Within r2SCAN+rVV10, Rb2BeHfO4 in I-4 is found to have a heat of formation of -2.71 eV/atom.
N₂O₄S₄ in P1, no. 1 was studied in PBE+D3, where its heat of formation equals -0.40 eV/atom.
Within r2SCAN+rVV10, BeMnNi₂ in P4/mmm, no. 123 is found to have a heat of formation of -0.36 eV/atom.
Within r2SCAN+rVV10, As₄Na₄Ra₂Sn in P6₃cm, no. 185 is found to have a heat of formation of -0.74 eV/atom.
Within r2SCAN, Fe₂IrTa in F-43m, no. 216 is found to have a heat of formation of -0.26 eV/atom.
Ba4NI2Cl3 in C2 was studied in r2SCAN, where its heat of formation equals -2.15 eV/atom.
ClMn in R-3m, no. 166 was studied in r2SCAN, where its heat of formation equals -1.05 eV/atom.
Within r2SCAN, ordered Ta₀.₅Nb₀.₅P in Imm2, no. 44 is found to have a heat of formation of -1.07 eV/atom.